| crystal | symmetry | method | VB1–VB2 splitting [eV] |
|---|---|---|---|
| orthorhombic Sn2(PO4)Cl | Ama2, no. 40 | DFT-r2SCAN | 0.20 |
| monoclinic Ag2TeS3 | Cc, no. 9 | DFT-r2SCAN | 0.00 |
| monoclinic BaSO3 | P2_1/m, no. 11 | DFT-r2SCAN | 0.00 |
| rhombohedral RbPt2Se3 | R-3m, no. 166 | r2SCAN+rVV10 | 0.14 |
| rhombohedral K2BaCd2H8 | R-3m, no. 166 | DFT-r2SCAN | 0.25 |
| triclinic C17H9ClN2O2 | P-1, no. 2 | r2SCAN+rVV10 | 0.01 |
| C13H8N4O | P-1 | r2SCAN+rVV10 | 0.03 |
| orthorhombic GeSe2 | Fdd2, no. 43 | r2SCAN+rVV10 | 0.00 |
| triclinic K2Cd(SeO4)2·2H2O | P-1, no. 2 | DFT-r2SCAN | 0.01 |
| NaHgAsO4 | Cmcm | DFT-r2SCAN | 0.00 |
| monoclinic Ca3MgBr6Cl2 | C2/m, no. 12 | r2SCAN+rVV10 | 0.03 |
| orthorhombic Ba2NbSbO6 | Pmmn, no. 59 | DFT-r2SCAN | 0.31 |
| Ta6O13(TeO3)2 | P63/m | r2SCAN+rVV10 | 0.00 |
| Mg3ReH7 | P63/mmc | DFT-r2SCAN | 0.00 |
| monoclinic C8H13NO6 | P2_1, no. 4 | r2SCAN+rVV10 | 0.00 |
| monoclinic NaPbCuS2 | P2/c, no. 13 | DFT-r2SCAN | 0.63 |